| Compound | Symmetry | System | Functional | Remark | γ_surf [J/m²] |
|---|---|---|---|---|---|
| In2RuMg(010) surface | #63 | thickness t = 10.5 Å | SG4 | doubtful: it includes the strain energy of another functional's geometry | 0.88 |
| delta-Ni2Al3(11-20) surface | - | thickness t = 8.0 Å | EAM (force field) | - | 1.59 |
| AlZn2Cu(100) surface | #59 | thickness t = 8.6 Å | vdW-DF3-opt1 | doubtful: it includes the strain energy of another functional's geometry | 0.91 |
| full-Heusler AuBa2Sb(110) surface | - | thickness t = 5.7 Å | HSE06 | - | 0.44 |
| TiNi2 | P63/mmc | (10-10) surface, 4.1 Å film | PET-OMat-S (machine-learned potential) | - | 2.14 |
| RbLiBr2 | P4/nmm | (100) surface, 10.0 Å film | r2SCAN | - | 0.17 |
| CoTi5(10-10) surface | #194 | thickness t = 9.4 Å | HSE06 | doubtful: it includes the strain energy of another functional's geometry | 1.78 |
| CdSn3Se4 | P4/mmm | (110) surface, 14.7 Å film | HSE06 | doubtful: it includes the strain energy of another functional's geometry | 0.15 |
| NbCuK2Se4(010) surface | #70 | thickness t = 16.7 Å | PET-OMAD-S+D3(BJ) (machine-learned potential) | - | 0.48 |
| Ga2CrSb2(010) surface | #72 | thickness t = 17.5 Å | LDA | doubtful: it includes the strain energy of another functional's geometry | 0.63 |
| In3Zn2(101) surface | #127 | thickness t = 12.6 Å | PBEsol | - | 0.58 |
| ZnAu4Mg3(110) surface | #123 | thickness t = 9.2 Å | PBEsol | - | 0.95 |